formula; case; theory; displacement of Br along the outward surface normal after 14.8 fs [angstrom]; displacement of Br along the outward surface normal after 29.8 fs [angstrom]; displacement of Br along the outward surface normal after 44.8 fs [angstrom]; displacement of Br along the outward surface normal after 61.3 fs [angstrom]; displacement of Br along the outward surface normal after 79.3 fs [angstrom]
hydroxylated monoclinic HfO2(-111), with 2.3 terminal OH and 2.3 bridging OH per nm², then modified (OH replaced by Br: 0.8 per nm²); recoil ejection of Br from the surface, kick along the outward normal to the Br atom, which has 3 Br-Hf bonds to the surface and is outermost, 1.31 nm² cell at 0 K, one trajectory after a recoil of 5.641 eV; r2SCAN molecular dynamics; 0.54; 1.05; 1.53; 2.02; 2.53